DFT-LDA run on In3GaSe2S2 in R3m, Cl substituting for Se (next to 3 In), 1 in 8 (remark: doubtful: it includes the strain energy of another functional's geometry) finished: substitution energy = -0.09 eV
GGA-PBEsol run on HfTaNb4N6 in Pm, neutral Ta-on-Nb antisite (site 1 of 4), 24-atom cell, from the pure elements finished: defect formation energy = 0.05 eV
BLYP run on VCu2LiS4 in P-42m finished: volume per atom = 23.6 Å^3/atom
PBE+D3(BJ) run on BiSbTe3 in R3m, neutral Bi vacancy defect (Vac(Bi)), 35-site supercell finished: mean outward displacement of first-shell atoms from the defect site = -0.084 Å, max. displacement of host atoms = 0.150 Å
GGA-PBEsol run on ordered Mg0.5Zn0.5Te0.625Se0.375 in Pm finished: CBM effective mass = 0.11 mₑ
PBE+D3(BJ) run on demicheleite-(Cl) (bismuth sulfochloride), neutral Cl vacancy defect (Vac(Cl)), 24-atom supercell, referenced to the pure elements finished: defect formation energy = 2.84 eV
PET-MAD-S 1.6 (machine-learned potential) run on W2NbCN2 in P-6m2 finished: elastic stiffness constant C44 = 178.4 GPa
GGA-PBEsol run on ordered Mg0.25Zn0.75O in Cm finished: volume per atom = 11.9 Å^3/atom
GGA-PBEsol run on MnFe in P4/mmm, (110) surface, 5.1 Å film (remark: doubtful) finished: density of states N(E) averaged over approximately E_F ± 0.2 eV = 2.356 states/eV per atom
GGA-PBE run on TiHf2C3 in Immm, (001) face, 19.1-Å-thick slab finished: density of states N(E) averaged over approximately E_F ± 0.2 eV = 0.242 states/eV per atom
r2SCAN meta-GGA run on Na2CrO4 in Cmcm, neutral Na vacancy (4-fold site), 28-atom cell (remark: doubtful) finished: total spin magnetic moment of the cell = 1 μ_B
GGA-PBE run on Al3InAs2Sb2 in Fmm2 finished: direction-averaged hole mass m_h (harmonic mean) = 0.115 mₑ, energy relative to the composition-weighted average of In2AsSb and Al2AsSb in their P-4m2 forms = 5.518 meV atom⁻¹
PET-OMAD-S (machine-learned potential) run on PtIrSi2 in Pmc21 finished: lowest ω_opt(Γ) (< 0 if imaginary) = 55.67 1/cm
rev-vdW-DF2 run on AlCu in R-3m, (10-11) surface, 7.2 Å film (remark: doubtful) finished: density of states N(E) averaged over approximately E_F ± 0.2 eV = 0.345 states/eV per atom
HSE06 hybrid DFT run on Hg2SSe in P63mc, (10-10) surface, 11.3 Å film finished: calculated band-gap energy = 0.92 eV
GGA-PBEsol run on NiCdO2 in R-3m, neutral Ni vacancy defect (Vac(Ni)), 32-site supercell (remark: doubtful: the moment doesn't fit the electron count, so bands are partly filled on this k-mesh) finished: total spin magnetic moment of the cell = 2.653 μ_B, highest spin magnetic moment among all atomic sites = 1.425 μ_B